First-principles data

[DFT-LDA] AgAl3CoPt in I4/mmm, lattice parameters set to CoNiAgAl3 values: net spin moment = 0.08 μB/atom
[LMBJ] BiCa2O6Os in R-3, under biaxial strain of -3% in the (0001) plane, other dimensions fixed: net spin moment = 0.30 μB/atom
[TM] FeNiPt2 in I4/mmm: net spin moment = 1.12 μB/atom
[HSE] As3FeLa2Rh4 in P-4m2: net spin moment = 0.33 μB/atom
[BEEF-vdW] Fe2Ge4La3 in C2/m, strained +3.6% in shear between [100] and [010]: net spin moment = 0.13 μB/atom
[GGA-PBEsol] CoCuFeGeSn in Pmma, magnetic moments in a 90° spiral: net spin moment = 0.00 μB/atom
[HSE] Gd6O12Ta in R-3: net spin moment = 2.16 μB/atom
[SCAN+rVV10] AgCoInMg in P-42m: net spin moment = 0.40 μB/atom
[optB88-vdW] TaVSi6C8 in Pm, -3% uniaxial strain along [100]: net spin moment = 0.06 μB/atom
[HSE] CoPt4Fe3 in I4/mmm (remark: not the ground state): net spin moment = 1.41 μB/atom
[GGA-PBEsol] ErHS in P-6m2: net spin moment = 0.97 μB/atom
[vdW-DF-cx] Mn2Sc in Fd-3m (remark: doubtful): net spin moment = 0.12 μB/atom
[HSE] BaK2MnO8V2 in P-3m1, biaxially strained by -1% in the (11-20) plane: net spin moment = 0.36 μB/atom
[HISS] FeLa in Cmcm, lattice parameters set to LaPd values: net spin moment = 1.10 μB/atom
[GGA-PBEsol] F4MnRb2 in Fmmm: net spin moment = 0.00 μB/atom
[r²SCAN] tetragonal F3KMn in I4/mcm, +3% uniaxial strain parallel to [001] (remark: not the ground state): net spin moment = 1.00 μB/atom